DFT results

NaCl-type gadolinium monoxide by GGA-PBE -> bulk modulus 132 GPa
HfFeAs (Pnma, no. 62), no spin by r²SCAN -> bulk modulus 199 GPa
Ti3NbSb2 (Immm, no. 71) by GGA-PBE -> bulk modulus 117 GPa
CaFeSi (P4/nmm, no. 129) by r²SCAN -> bulk modulus 63 GPa
PbU2O4F4 (C2/m, no. 12) by r2SCAN+rVV10 -> bulk modulus 86 GPa
Fe3Ni3Ge2 (R3m, no. 160) by r²SCAN -> bulk modulus 187 GPa
double perovskite Ba2InUO6 by r2SCAN+U -> bulk modulus 138 GPa
RbLaTiO4 (P4/nmm, no. 129) by r²SCAN -> bulk modulus 88 GPa
EuIr3P (P4/nmm, no. 129) by r²SCAN -> bulk modulus 203 GPa
KSc(CO3)2 (R-3m) by r²SCAN -> bulk modulus 56 GPa
CeMg2Si2-type BaPd2As2 by r²SCAN -> bulk modulus 63 GPa
CaRh2P2 (I4/mmm) by r²SCAN -> bulk modulus 146 GPa
NaSnN (P63mc) by r2SCAN+rVV10 -> bulk modulus 60 GPa
Fe3Al2Si3O12 garnet by r2SCAN+U -> bulk modulus 179 GPa [experimental value: bulk modulus 175 GPa (almandine, isothermal, static compression)]
Tl2MgSc4S8 (P2/m, no. 10) by r2SCAN+rVV10 -> bulk modulus 62 GPa
LuTiVB6 (P6/mmm, no. 191) by r²SCAN -> bulk modulus 240 GPa
YAgTe2 (P-42_1m, no. 113) by r2SCAN+rVV10 -> bulk modulus 47 GPa
ScV4C5 (R-3m, no. 166) by r²SCAN -> bulk modulus 284 GPa
rock-salt ZrC (Fm-3m) by r²SCAN -> bulk modulus 231 GPa [experimental value: bulk modulus 220 GPa (single crystal, 298 K)]
tantalum dioxybromide (Cmcm, no. 63) by r2SCAN+rVV10 -> bulk modulus 66 GPa
Li2YbPb (Fm-3m, no. 225) by r²SCAN -> bulk modulus 34 GPa
CaSi5P5F2 (R3m, no. 160) by r2SCAN+rVV10 -> bulk modulus 43 GPa
RbP2N3S (P21) by r2SCAN+rVV10 -> bulk modulus 47 GPa
Cr2Al (I4/mmm, no. 139) by r²SCAN -> bulk modulus 119 GPa